Computed values

| compound | case | functional | remark | result |
|---|---|---|---|---|
| gaseous CF3SO3H | name: trifluoromethanesulfonic acid | binary-encounter-Bethe (BEB) theory on G0W0 levels//ωB97X-D3(BJ) | not checked against measurements | total electron-impact ionization cross section at 15 eV 0.278 Å²; total electron-impact ionization cross section at 20 eV 1.77 Å²; total electron-impact ionization cross section at 30 eV 5.31 Å²; total electron-impact ionization cross section at 50 eV 9.38 Å²; total electron-impact ionization cross section at 70 eV 11.1 Å²; total electron-impact ionization cross section at 100 eV 11.8 Å² |
| (0001) face of β-Si₃N₄ bearing 6.0 NH₂ and 6.0 NH per 100 Å² | reaction N-H* + Al(OMe)3 → N-Al(OMe)2* + MeOH (first ligand exchange), in-plane supercell area of 1.50 nm² | transition-state theory on HSE06-D3(BJ)//r2SCAN+rVV10 with a ωB97M-V cluster correction | r2SCAN+rVV10 missed its lab check on barriers; a higher saddle may lie on the way; a lower path may exist | log10 of the rate constant of crossing the barrier in s⁻¹ (from the adsorbed state, 100 °C) -9.7; log10 of the rate constant of crossing the barrier in s⁻¹ (from the adsorbed state, 200 °C) -5.3; log10 of the rate constant of crossing the barrier in s⁻¹ (from the adsorbed state, 300 °C) -2.5; log10 of the rate constant of crossing the barrier in s⁻¹ (from the adsorbed state, 400 °C) -0.5 |